formula & space group & system & theory & remark & result \\
\hline
amorphous In-Ga-Zn-O (In:Ga:Zn = 3:1:2) & - & In atom (bonded to 5 O; 3.99 Å from the defect) at an O vacancy holding one H (charge +1; as H on metal; the missing O was bonded to 1 In, 1 Ga and 2 Zn; nearest metals Zn at 2.0 Å, Zn at 2.0 Å, In at 2.5 Å, Ga at 2.9 Å and Ga at 3.2 Å) & DFT (r2SCAN) & such values missed their lab check, which had only other elements; a learned potential made the glass & indium-115 quadrupolar coupling C_Q 181 MHz; ηQ 0.50 \\
clean ruthenium (0001) surface & - & ordered monolayer of the thiol C8H18S (R-SH → RS* + ½ H2, R = octyl) & rev-vdW-DF2 & not checked against measurements; a small difference, which magnifies errors & differential reaction energy per molecule from 3.97 to 4.54 molecules/nm² (negative = favorable) -2.7 eV; differential reaction energy per molecule from 4.54 to 5.29 molecules/nm² (negative = favorable) -2.3 eV \\
α-cristobalite SiO2(101) with 2.4 OSiMe3 and 2.4 OH per nm² & - & reaction O-H* + HfCl4 → O-HfCl3* + HCl (first ligand exchange), 1.63 nm² slab cell & transition-state theory on rev-vdW-DF2//r2SCAN+rVV10 & r2SCAN+rVV10 missed its lab check on barriers; the products lie above the transition state & log10 r (r in s⁻¹ per free site), from the gas phase at 1 Torr and 100 °C 2.4; log10 r (r in s⁻¹ per free site), from the gas phase at 1 Torr and 200 °C 1.9; log10 r (r in s⁻¹ per free site), from the gas phase at 1 Torr and 300 °C 1.6; log10 r (r in s⁻¹ per free site), from the gas phase at 1 Torr and 400 °C 1.5; log10 k (s⁻¹) for barrier crossing from the adsorbed state, 100 °C 6.1; log10 k (s⁻¹) for barrier crossing from the adsorbed state, 200 °C 7.5 \\
bare Mo(110) surface & - & reacted RuO4 (split into ORu (on Mo) and 3 × O (on Mo)), θ = 0.89 nm⁻² & r2SCAN on r2SCAN+rVV10 geometries & other products may be lower & work function with the adsorbate present 4.47 eV \\
amorphous InGaZnO4 of low density (5.53 g/cm³) & - & O atom (neighbours Ga at 1.84 Å (which has 3 O), Zn at 1.95 Å (4 O), In at 2.16 Å (6 O); 3.06 Å from the defect) at an O vacancy (charge 0; the missing O was bonded to 1 In, 2 Ga and 1 Zn; nearest metals Ga at 1.7 Å, Zn at 1.8 Å, In at 2.4 Å, Ga at 2.5 Å and Ga at 3.4 Å) & DFT (r2SCAN) & such values missed their lab check; a learned potential made the glass & ¹⁷O quadrupolar coupling constant C_Q 4.38 MHz; ηQ 0.80 \\
CH2CN adsorbed on the W(110) surface & - & - & rev-vdW-DF2 & - & shortest adsorbate-to-substrate C–W bond distance 2.15 angstrom; shortest adsorbate-to-substrate N–W bond distance 2.02 angstrom; intra-adsorbate C–H bond length 1.09 angstrom; d_C–C of the adsorbed species 1.44 angstrom; intra-adsorbate C–N bond length 1.37 angstrom \\
gaseous OsOCl4⁻ & - & doublet, anion of: tetrachlorooxoosmium & ωB97X-D3(BJ) & - & maximum bond angle θ(Cl-Os-O) 115 deg \\
zinc blende gallium phosphide & - & Cu_i & r2SCAN with HSE06 band edges & a lower state may be missing & most positive thermodynamically stable charge state 1 e; lowest charge state that is stable 0.00 e \\
ionizing collision of an electron with a free SnH2(CO) molecule producing SnH(CO) + H⁺ + 2e & - & - & CCSD(T)//ωB97X-D3(BJ) & not checked against measurements & reaction threshold energy from thermochemistry at 0 K 16.19 eV \\
clean silicon (001) 2×1 surface with one arsenic atom just beneath the site & - & reaction SiH4(g) → SiH3* + H* (dissociative adsorption) at the two atoms of one dimer (bare Si and bare Si), 2.36 nm² slab cell & r2SCAN+rVV10 & this method missed its lab check on barriers & barrier height referenced to the adsorbed state 0.34 eV; ETS − E(separated reactants) -0.04 eV; barrier for the reverse reaction 2.04 eV; ΔE‡_overall, largest rise from any state to a subsequent one 0.34 eV \\
wurtzite AlN & P63mc & C on N's site next to a vacancy of N, charge +3, spin 1/2, about Cs symmetry, nucleus: Al with 3 N at 1.87 to 1.88 Å and 1 C at 2.08 Å, 2.08 Å from the atom with the most spin, mean of 2 alike & r2SCAN on HSE06 geometries & the isotropic part lacks core polarization & a_iso(²⁷Al) 15.0 MHz; ²⁷Al anisotropic hyperfine constant b (A∥ = a + 2b) 11.1 MHz \\
bixbyite indium oxide & - & Cu_In, charge -1, spin 1/2, on the In site with 6 O at a mean 2.19 Å, about C2 symmetry, nucleus: In with 6 O at 2.13 to 2.23 Å, 3.72 Å from the atom with the most spin, mean of 2 alike & r2SCAN on HSE06 geometries & the isotropic part lacks core polarization & indium-115 isotropic HFC constant -6.56 MHz; axial hyperfine parameter b for indium-115 (with A∥ = a + 2b) 1.31 MHz \\
gas-phase dissociation Sb(OEt)⁺ → Sb + OEt⁺ (rearranged) & - & - & ωB97M-V//ωB97X-D3(BJ) & not checked against measurements & D(0 K) 1.18 eV \\
gas-phase reaction e + SbBr → Br⁺ + Sb + 2e & - & - & ωB97M-V//ωB97X-D3(BJ) & not checked against measurements & reaction threshold energy from thermochemistry at 0 K 14.29 eV \\
gaseous CoHCl⁺ & - & triplet, rearranged, cation of: chlorohydridocobalt & ωB97X-D3(BJ) & - & stockholder (Hirshfeld) charge on Co 0.66 e; stockholder (Hirshfeld) charge on H 0.19 e; stockholder (Hirshfeld) charge on Cl 0.14 e; Hirshfeld atomic spin population of cobalt 1.99; Hirshfeld atomic spin population of hydrogen 0.00; Hirshfeld atomic spin population of chlorine 0.01 \\
hydroxylated monoclinic HfO2(001), with 7.6 bridging OH per nm² & - & recoil ejection of OH from the surface, surface-normal impulse toward the vacuum on all of OH, linked to the slab by 2 O–Hf bonds, its O located 0.51 Å below the uppermost atom, 1.06 nm² cell at 0 K & r2SCAN+rVV10 on r2SCAN geometries & not checked against measurements & neutral OH removal energy at frozen geometry 6.23 eV \\
fragmentation of surface-bound Mo(HCl)(NH2) into surface-bound Mo(NH2) and HCl on the (001) face of beta-Mo2N terminated by molybdenum and nitrogen & - & - & optB88-vdW//rev-vdW-DF2 & this method puts whole depositions too far uphill & reaction energy relative to isolated adsorbed species, without coadsorbate interactions 0.03 eV \\
gaseous CoCl2 & - & name: cobalt dichloride & r2SCAN-D4//ωB97X-D3(BJ) & not checked against measurements; an electronic state is unsure & anion vertical electron detachment energy (VEDE) 2.70 eV \\
H-terminated 4H-SiC(0001) (except at the reaction site) & - & reaction CH3* + H* → CH2* + H2(g) (elimination from an adsorbed fragment; the group's H leaves with the other site's H, and its C atom bonds to that site) at two neighbouring top atoms (Si-CH3 and Si-H), periodic cell with a 0.98 nm² cross section & HSE06-D3(BJ)//r2SCAN+rVV10 & its k-points omit Γ, so the gap may be too wide & slab LUMO energy relative to vacuum after the reaction step (any gaseous product removed) -2.65 eV \\
t-phase ZrO2 (space group P42/nmc) with 3.12 cation% Ga and 3.12 cation% Ta & - & zero external stress, random alloy modelled by one Zr30GaTaO64 SQS & r2SCAN+rVV10 & - & average effective coordination number of Ga 4.0; average first-shell bond length of Ga 1.896 angstrom; average effective coordination number of Zr 6.6; average first-shell bond length of Zr 2.149 angstrom; average effective coordination number of Ta 5.1; average first-shell bond length of Ta 1.976 angstrom \\
an O vacancy near the interface of orthorhombic Hf0.5Zr0.5O2(100) on amorphous Al2O3 & - & 0.7 Å into the amorphous Al2O3 from interface 1, total charge +2, reaction: H in the O vacancy + H on a nearby anion → the vacancy + H2 & DFT (r2SCAN) & one path at one site in one model; the reactants have a lower arrangement; not checked against measurements & barrier for the forward reaction 0.49 eV; reaction energy 0.30 eV \\
gas-phase dissociative electron attachment e⁻ + FeCpH → FeH⁻ + Cp & - & - & CCSD(T)//ωB97X-D3(BJ) & not checked against measurements & reaction threshold energy from thermochemistry at 0 K 3.14 eV \\
adsorbed C2H2 on the Al-terminated γ-TiAl(110) surface & - & - & optB88-vdW//rev-vdW-DF2 & the same calculation in rev-vdW-DF2 missed its lab check on binding energies & harmonic-oscillator adsorption free energy at 10 Pa, 200 °C -1.36 eV; harmonic-oscillator adsorption free energy at 10 Pa, 300 °C -1.11 eV; harmonic-oscillator adsorption free energy at 10 Pa, 400 °C -0.85 eV \\
gaseous GeBrI & - & name: bromoiodogermylene & ωB97M-V//ωB97X-D3(BJ) & - & ground-state spin multiplicity (2S + 1) 1 \\